Simulation summary

At the HSE06 level, Ba$_{2}$AlNbO$_{6}$ (Fm$\bar{3}$m, cubic) (+1.2% uniaxial strain along [111]) shows a calculated minimum direct band gap of 4.449 eV. At the r2SCAN level, GeS$_{2}$ (Fdd2, orthorhombic) (+1.5% shear strain between [001] and [010]) shows a nearest-neighbor distance averaged over all atoms of 2.226 Å, a minimum first-shell distance around S of 2.222 Å and a largest S–ligand distance in the first coordination shell of 2.232 Å. At the MACE-MPA-0 (machine-learned potential) level, CaCuAg (Imma) shows a ΔH$_{f}$ of -0.16 eV atom⁻¹. At the PBEsol level, AgCl6IrRb2 (I4/m) shows an elastic tensor component C$_{33}$ of 35.00 GPa, an elastic tensor component C$_{44}$ of 5.57 GPa, a ν$_{VRH}$ of 0.405, an aggregate compressional wave velocity V$_{P}$ of 3.088 km/s, a transverse sound velocity v$_{t}$ of the polycrystalline aggregate of 1.232 km/s and a Debye temperature Θ$_{D}$ from the average sound velocity of 142.9 K. According to BEEF-vdW, Y4S4TeSe (C2/m) has a ΔH$_{f}$ of -2.02 eV atom⁻¹. According to PBEsol, 4H-ZnS (P63mc) (-0.8% uniaxial strain along [0001]) has a wavenumber of the lowest-lying optical phonon at the Brillouin zone centre (negative if imaginary) of 56.41 cm-1, a direction-averaged lattice contribution to the thermal conductivity at 300 K of 34.51 W m-1 K-1, a basal-plane (⊥ c) lattice thermal conductivity at T = 300 K of 35.25 W m-1 K-1, a phonon thermal conductivity along the c-axis at 300 K of 33.02 W m-1 K-1 and a lattice thermal conductivity (κ$_{xx}$ + κ$_{yy}$ + κ$_{zz}$)/3 at 300 K with one isotope per element of 39.05 W m-1 K-1. In the lab, unstrained ZnS (phase not stated) shows a thermal conductivity of 27 W/(m K) (polycrystal, CVD, multispectral grade). In the lab, unstrained ZnS (wurtzite, P63mc) shows a thermal conductivity of 27 W/(m K) (in the basal plane). According to PBEsol, In$_{5}$N$_{2}$P$_{2}$As (Imm2, orthorhombic) has a ΔH$_{f}$ of 0.00 eV atom⁻¹. At the BEEF-vdW level, LaScPd$_{2}$ (P4/mmm, tetragonal) shows a density of electronic states g(E) within roughly 0.2 eV on either side of the Fermi level of 0.999 states/eV per atom and an average v$_{F}$ of 3.927 10⁵ m/s. At the EAM (force field) level, Pt$_{5}$Pd (Cmmm, orthorhombic) (+1.5% shear strain between [001] and [100]) shows a total energy per atom referenced to zero strain of 0.853 meV atom⁻¹ and a shear stress component of 1.208 GPa. At the GLLB-SC level, RuIn$_{3}$ (P4$_{2}$/mnm, tetragonal) shows a calculated minimum direct band gap of 0.836 eV. According to GAM, TiSiO4 (P63mc) has a ΔH$_{f}$ of -2.64 eV atom⁻¹. According to LDA, AgInSn (P4$_{2}$/mmc, tetragonal) has an average volume per atom of 23.5 A^3/atom. At the PET-OMat-S (machine-learned potential) level, 211 MAX phase Zr$_{2}$AlC shows a wavenumber of the lowest-lying optical phonon at the Brillouin zone centre (negative if imaginary) of 62.87 cm-1. According to rVV10, Hf$_{3}$TiSe$_{5}$Te$_{3}$ (P3m1, trigonal) (at 8 GPa) has a density of electronic states g(E) within roughly 0.4 eV on either side of the Fermi level of 0.326 states/eV per atom. According to r2SCAN, Pb$_{2}$SnSSe$_{2}$ (P$\bar{3}$m1, trigonal) (+2% biaxial strain in the (10-10) plane, other dimensions held) has a nearest-neighbor distance averaged over all atoms of 3.023 Å, a minimum first-shell distance around Sn of 3.034 Å and a largest Sn–ligand distance in the first coordination shell of 3.064 Å. At the r2SCAN+D3(BJ) level, Nb2SeS3 (Cm) shows a density of electronic states g(E) within roughly 0.4 eV on either side of the Fermi level of 0.627 states/eV per atom and a highest zone-center phonon frequency of the computed cell of 387.6 cm-1. According to PET-OMAD-S (machine-learned potential), Sr$_{3}$Zn$_{3}$BiAs$_{2}$H$_{3}$ (R3, rhombohedral) has an arithmetic mean of the Voigt and Reuss shear moduli of 31.34 GPa, a Young's modulus (Voigt–Reuss–Hill average) of 77.22 GPa, a highest zone-center phonon frequency of the computed cell of 1212 cm-1, a ΔE$_{mix}$ vs. P3m1 SrZnBiH and P3m1 SrZnAsH of 9.984 meV atom⁻¹, a ν$_{VRH}$ of 0.232 and an aggregate compressional wave velocity V$_{P}$ of 3.901 km/s. At the r2SCAN level, CsCa$_{2}$TaO$_{5}$ (Immm, orthorhombic) (on the lattice of RbCa2TaO5) (remark: without LO-TO splitting) shows a highest phonon wavenumber at q = 0 (without LO–TO splitting) of 737 cm-1. According to r2SCAN, La$_{6}$N$_{4}$SeS (C2/m, monoclinic) has an average volume per atom of 21.1 A^3/atom. According to rMS-RPBEl, Mo2CSi (Pmm2) has a ΔH$_{f}$ of 0.04 eV atom⁻¹. At the PBEsol level, B2AsSb (R3m) (+3% uniaxial strain along [1-100]) shows a wavenumber of the lowest-lying optical phonon at the Brillouin zone centre (negative if imaginary) of 108.1 cm-1, a direction-averaged lattice contribution to the thermal conductivity at 300 K of 242.0 W m-1 K-1, a basal-plane (⊥ c) lattice thermal conductivity at T = 300 K of 276.9 W m-1 K-1, a phonon thermal conductivity along the c-axis at 300 K of 172.2 W m-1 K-1 and a lattice thermal conductivity (κ$_{xx}$ + κ$_{yy}$ + κ$_{zz}$)/3 at 300 K with one isotope per element of 299.4 W m-1 K-1. At the PBEsol level, AcScSeO$_{6}$ (P312, trigonal) shows a Debye temperature Θ$_{D}$ from the average sound velocity of 414.2 K. At the HSE06 level, PtRu (R-3m) (on the lattice of PtCu) shows a calculated band gap of 0.00 eV. According to r2SCAN+rVV10, HfSe2 (P63mc) has an average volume per atom of 25.6 A^3/atom. According to PBEsol, Ru$_{2}$Ti$_{3}$Al (Amm2, orthorhombic) (remark: doubtful: it relaxed to a cell whose proportions differ from the given one's by over 8%) has a density of electronic states g(E) within roughly 0.4 eV on either side of the Fermi level of 1.069 states/eV per atom, a highest zone-center phonon frequency of the computed cell of 357.6 cm-1 and a ΔE$_{mix}$ vs. I4/mmm RuAl$_{2}$ and I4/mmm RuTi$_{2}$ of 25.34 meV atom⁻¹. According to PET-OMAD-S (machine-learned potential), chalcopyrite CuGaS$_{2}$ has an arithmetic mean of the Voigt and Reuss shear moduli of 33.96 GPa, a Young's modulus (Voigt–Reuss–Hill average) of 89.67 GPa, an elastic tensor component C$_{11}$ of 110.1 GPa, an elastic tensor component C$_{12}$ of 69.46 GPa, an elastic tensor component C$_{13}$ of 70.02 GPa and an elastic tensor component C$_{33}$ of 109.2 GPa. According to PET-OMAD-S (machine-learned potential), YZrSb$_{2}$ (R$\bar{3}$m, rhombohedral) has a bulk modulus K of 83 GPa. At the PBEsol level, HfNb$_{3}$PdIn (P1, triclinic) shows a transverse sound velocity v$_{t}$ of the polycrystalline aggregate of 2.198 km/s and a Debye temperature Θ$_{D}$ from the average sound velocity of 281.5 K. According to r2SCAN, chi-WCo$_{3}$ (-2% uniaxial strain along [0001]) has a mean transverse normal strain of 0.366 %. According to PBEsol, Al$_{2}$NP (Pmn2$_{1}$, orthorhombic) (-1% biaxial strain in the (001) plane) has a total energy per atom referenced to zero strain of 2.722 meV atom⁻¹ and a mean in-plane stress (negative in compression) of -2.976 GPa. According to PBEsol, Ba$_{3}$Zn$_{2}$O$_{5}$ (Immm, orthorhombic) has a ΔH$_{f}$ of -2.07 eV atom⁻¹. According to PET-OMat-S (machine-learned potential), In$_{3}$GaP$_{3}$Sb (R3m, rhombohedral) (+1.5% uniaxial strain along [1-100]) has a wavenumber of the lowest-lying optical phonon at the Brillouin zone centre (negative if imaginary) of 37.91 cm-1.